First-principles data

| Compound | Space group | Method | Reflectance (450 nm) [%] | Reflectance (550 nm) [%] | Reflectance (633 nm) [%] | Reflectance (650 nm) [%] |
|---|---|---|---|---|---|---|
| CoGa5 | I4/mcm, #140 | r2SCAN meta-GGA | 62 | 65 | 66 | 65 |
| Dy2Ti3Si4 | P4_12_12, #92 | r2SCAN meta-GGA | 44 | 47 | 47 | 47 |